crystal & symmetry & system & theory & remark & result \\
\hline
GaF₃(01-12) at its fivefold site & - & ligand transfer F* + AlCl(CH3)2 → CH3* + AlFCl(CH3), which hands CH3 to a top Ga atom (originally bonded to 5 F), 2.01 nm² surface cell & ωB97M-V//r2SCAN+rVV10 & not checked against measurements & adsorption energy E_ads prior to reaction, with negative values for exothermic adsorption -2.27 eV; energy change of reaction, separated reactants to products after desorption -0.42 eV; ΔE_rxn (separated reactants → adsorbed products, before desorption) -2.74 eV; ΔE_des of the gaseous product 2.31 eV \\
adsorbate-free Mo(110) & - & I atom (bonded to C, and to 3 Mo of the surface) of intact adsorbed EtI, 0.89 nm⁻² coverage & PBEsol ΔSCF on r2SCAN+rVV10 geometries & its lab check passed, but had no case like this; at best metastable, as a reacted form is lower & I 3d5/2 core-level binding energy relative to E_F (calibrated against one experimental peak) 620.60 eV \\
Ru(C₂H₄NO₂)(H₂O)₄²⁺ (aq) & - & octahedral, doublet, ligand bound by 1 amine N and 1 carboxyl O; ligand, in any protonation state: glycinate & ωB97M-V/SMD//B3LYP-D4 with no outer waters & - & HOMO eigenvalue -9.983 eV; LUMO energy (may be a diffuse state) -1.332 eV; solvation free energy (continuum model) -1040.0 kJ/mol; μ about the COM 19.90 D \\
the aqueous equilibrium [Hg(H2O)6]²⁺ + NO3⁻ ⇌ [Hg(NO3)(H2O)5]⁺ + H2O & - & ligand, in any protonation state: nitrate & ωB97M-V/C-PCM//B3LYP-D4 with no outer waters & the same calculation in ωB97M-V/SMD missed its lab check & log10 of the association constant at 25 °C 2.7 \\
reaction SiCl2I* → SiCl2* + I* on Si-terminated ZrSi2(021) (axes c < a < b) & - & - & RPBE//rev-vdW-DF2 & not checked against measurements & surface reaction energy ΔE, each adsorbate in its own cell -0.93 eV \\
dissociative electron ionisation of an isolated HOCH₂CH₂OH molecule giving neutral HOCHCH₂OH, H⁺ and 2 outgoing electrons & - & parent molecule: ethylene glycol & ωB97M-V//ωB97X-D3(BJ) & - & thermochemical threshold E_th(0 K) 17.42 eV \\
adsorbate-free W(110) & - & surface W atom (bonded to 10 W, and to P of the adsorbate; level with the adsorbate-free surface's top heavy atom; one of 2 alike) beside reacted PH3 (split into HP (on W) and 2 × H (on W)), 0.88 nm⁻² coverage & r2SCAN+rVV10 & other products may be lower & d_min(W–W) 2.68 Å; largest bonded W–W distance 3.36 Å; r(W_surf–P_ads) 2.38 Å \\
rutile germania & P4₂/mnm, tetragonal & Al(Ge) center, charge -1, atom: O with 2 Ge at 1.85 to 1.86 Å and 1 Al at 1.88 Å, 1.9 Å from the defect & r2SCAN & - & O Bader charge q (ground state) -1.39 e; Δq_Bader(O) relative to the pristine bulk -0.10 e \\
gaseous Ta(SiMe3)Cl4 & - & name: tetrachloro(trimethylsilyl)tantalum & ωB97M-V//ωB97X-D3(BJ) & not checked against measurements & ionization energy without geometry relaxation 8.99 eV; IE_ad (rearranged cation structure) 7.07 eV; EA_vert 1.89 eV; adiabatic electron affinity E_ea 2.33 eV; vertical detachment energy of the anion 2.72 eV \\
β-silicon nitride & - & C(Si) center, electrically neutral, 1x10^20 defects/cc & PBEsol (partly with r2SCAN force constants) + T-matrix and Boltzmann transport & the same calculation in r2SCAN missed its lab check; this method makes the pure crystal's conductivity far too high & average phonon-defect scattering rate at 2 THz due to the mass difference only 0.049 ns⁻¹; average phonon-defect scattering rate at 3 THz due to the mass difference only 0.29 ns⁻¹; average phonon-defect scattering rate at 4 THz due to the mass difference only 0.67 ns⁻¹; average phonon-defect scattering rate at 6 THz due to the mass difference only 4.1 ns⁻¹; average phonon-defect scattering rate at 8 THz due to the mass difference only 14 ns⁻¹; average phonon-defect scattering rate at 12 THz due to the mass difference only 23 ns⁻¹ \\
the reaction Al(CH3CH(CH2)CH3)2* → Al(CH3CH(CH2)CH3)* + CH3CH(CH2)CH3* on Al-terminated RuAl(100) & - & - & harmonic transition-state theory on RPBE//rev-vdW-DF2 & - & log10 k_f(200 °C) in s⁻¹ 7.2; log10 k_f(300 °C) in s⁻¹ 8.2; log10 k_f(400 °C) in s⁻¹ 8.9; log10 of the site-normalized backward rate constant in s⁻¹ at unit coverages, 300 °C 8.4 \\
bare Ru(0001) & - & reaction Ru(chd)(CO)3 → Ru(chd)(CO)3* (between the inhibitors; Ru(chd)(CO)3 = tricarbonyl(1,3-cyclohexadiene)ruthenium) at a full inhibitor layer of butanal (bound by butanal → C4H7O* + ½ H2; 3.8 per nm²), less one molecule per cell,, 1.57 nm² cell & rev-vdW-DF2//r2SCAN+rVV10 & not checked against measurements; the inhibitors move aside, over an unknown barrier & ΔE, separated reactants → adsorbed products -2.67 eV \\
gaseous NbH & - & name: niobium monohydride & CCSD(T)//ωB97X-D3(BJ) & not checked against measurements; a ground state's spin is unsure & adiabatic electron affinity E_ea 0.84 eV; vertical detachment energy of the anion 0.84 eV \\
CuAu-I ordered In₀.₅Ga₀.₅As & P-4m2, tetragonal & v(As)–v(Ga) pair, In and Ga in alternate (001) planes (the real alloy is mostly random), charge 0, atom: In with 3 As at 2.58 to 2.59 Å, 3.1 Å from the defect & PBEsol ΔSCF on r2SCAN geometries & such values missed their lab check, which had only other elements; one k-point can split like atoms by about 0.3 eV; less sure, as charge may have moved towards the hole & binding-energy shift of the In 3d photoemission peak from its position in the defect-free material 0.57 eV \\
amorphous SiO₂ bearing 4.1 OH groups per square nanometer & - & Si atom (in C8H11O2Si; bonded to 2 O and C, and to O of the surface) of the adsorbed product of the step O-H* + SiPh(OMe)3 → O-SiPh(OMe)2* + MeOH, 0.69 nm⁻² coverage & r2SCAN+rVV10 & one small patch, and a learned potential made the glass; the surface is metastable, as it has a lower form; the product may have lower forms & length of the shortest silicon–oxygen bond 1.62 Å; max. Si-O bond distance 1.65 Å; Si–C bond length 1.83 Å; r(Si_ads–O_surf) 1.65 Å; perpendicular height above the outermost heavy atom of the adsorbate-free substrate 0.7 Å \\
GaN (wurtzite), O content 6.25% of anion sites, compensating cation vacancies 2.08% of cation sites & - & no external stress, supercell composition Ga₄₇N₄₅O₃ & LDA & not checked against measurements & open-circuit LA velocity along c, v_L^D 7.95 km s⁻¹ \\